First-principles data

HSE run on PtRh2Zr5 (Fmmm, #69), Au substitutional on Rh (AuRh), 1 of 8 replaced finished: substitution energy = 0.95 eV
HSE run on (001) VZnO3 surface (P-1, #2), thickness t = 19.9 Å finished: ionization potential = 6.63 eV
GGA-PBEsol run on NbMoN2 (P63/mmc) finished: volume = 10.2 Å³/atom
SCAN+rVV10 run on ZrHfGe2As2 (P4mm, #99), P substitutional on As (PAs) (5-fold site), 1 of 8 replaced finished: density of states within about 0.4 eV of the Fermi level = 0.313 states/eV per atom
HISS run on Ca2Rh2Sb (C2/c) finished: density of states within about 0.2 eV of the Fermi level = 0.187 states/eV per atom
HSE run on Sc2Au4ZnGa (R-3m) finished: density of states within about 0.2 eV of the Fermi level = 0.377 states/eV per atom
HSE run on (110) AlIrTiMg surface (F-43m, #216), thickness t = 4.4 Å finished: electron affinity = 3.96 eV
GGA-PBEsol run on CuNiIrS4 (Imma), neutral Cu vacancy, 28-atom cell finished: density of states within about 0.4 eV of the Fermi level = 0.517 states/eV per atom
SevenNet-0 (machine-learned potential) run on Pt2RhGe4 (C2/m, #12) finished: formation energy = -0.45 eV/atom
HSE run on (100) TiZr5C6 surface (C2/m, #12), thickness t = 6.9 Å (remark: doubtful: it includes the strain energy of another functional's geometry) finished: surface energy = 1.64 J/m2
LDA run on (11-20) B8 AlP surface, thickness t = 10.7 Å (remark: doubtful) finished: work function = 5.64 eV
GGA-PBEsol run on Co3Fe2Mn6Ge (Amm2, #38) finished: density = 8.445 g/cm³, mean distance to the nearest neighbour = 2.424 Å, lattice constant a = 5.697 Å, lattice constant b = 3.984 Å, lattice constant c = 11.97 Å, mean distance from Co to its 8 nearest neighbours = 2.444 Å
vdW-DF-cx run on (110) CuNi3 surface (P4/mmm, #123), thickness t = 7.0 Å (remark: doubtful: it includes the strain energy of another functional's geometry) finished: surface energy = 2.81 J/m2
GGA-PBEsol run on Ag4V2Ti (I4mm, #107) finished: volume = 15.7 Å³/atom
B3PW91 run on TiSn3S6Se2 (P-3m1) finished: computed widest gap near the Fermi level = 1.542 eV, computed gap between filled and empty levels = 1.542 eV
r²SCAN run on Cd4Hg2Se5Te (P3m1), Al substituting for Hg (site 2 of 2), 1 in 6 finished: substitution energy = -1.10 eV
r²SCAN+D3(BJ) run on TiNi2Te3 (P21/m) finished: lattice constant a = 7.284 Å, lattice constant b = 3.785 Å, lattice constant c = 10.05 Å, density = 6.840 g/cm³, mean distance to the nearest neighbour = 2.525 Å, β of the conventional cell = 106.3 °
r²SCAN run on TiMnF6 (Fm-3m, #225), Cl substitutional on F (ClF), 1 of 24 replaced finished: computed widest gap near the Fermi level = 1.571 eV, computed gap between filled and empty levels = 1.571 eV
PET-MAD-S 1.6+D3(BJ) (machine-learned potential) run on ZrHf2S4Se2 (C2, #5) finished: lowest optical phonon at the zone centre (negative if imaginary) = 61.11 cm⁻¹
HSE run on LiOsCl6 (C2/m), neutral Cl-on-Li antisite, 32-atom cell finished: computed widest gap near the Fermi level = 1.794 eV, computed gap between filled and empty levels = 1.794 eV, net spin moment of the cell = 0.000 μB, largest spin moment on one atom = 1.844 μB
GGA-PBEsol run on KNa2P (Fm-3m) (remark: doubtful) finished: mean electronic relative permittivity = 7.051, long-wavelength refractive index (mean over directions) = 2.655
optB88-vdW run on MnS2O6F2 (P-3, #147) finished: computed widest gap near the Fermi level = 2.655 eV, computed gap between filled and empty levels = 2.655 eV
BEEF-vdW run on AuBaGe (P-6m2, #187) finished: computed band gap = 0.00 eV
HSEsol run on (100) Ga2Ni2Ba surface (I4/mmm, #139), thickness t = 8.3 Å finished: computed band gap = 0.00 eV
r²SCAN+D4 run on AgBrCl (P21/m, #11), 2D slab, thickness 1 layer finished: formation energy = -0.44 eV/atom
HSE run on CuSnF6 (P-1) finished: largest spin moment on one atom = 0.864 μB
MACE-MPA-0+D3(BJ) (machine-learned potential) run on ZrHf3S5Se3 (P3m1, #156), neutral S on the Se site (SSe) (site 2 of 3), 36-atom supercell, referenced to the pure elements finished: formation energy = -0.48 eV
GGA-PBEsol run on (11-20) InBP2 surface (R3m, #160), thickness t = 9.1 Å finished: surface energy = 0.09 J/m2
SevenNet-0 (machine-learned potential) run on ZrCu3LiSe4 (P-43m, #215) finished: volume = 22.3 Å³/atom
GGA-PBEsol run on SnMnSb2O8 (Cmmm, #65), neutral O self-interstitial (O_i), 24-atom supercell, referenced to the pure elements (remark: not the ground state) finished: formation energy = 2.17 eV
OFR2 run on MgAl2SnO6 (R3) finished: hole mass (harmonic mean over directions) = 1.783 m_e
MS-PBEl run on TiZrSi2O8 (Cm, #8), Ta substitutional on Ti (TaTi), 1 of 4 replaced (remark: doubtful: the moment doesn't fit the electron count, so bands are partly filled on this k-mesh) finished: computed widest gap near the Fermi level = 3.417 eV, computed gap between filled and empty levels = 0.000 eV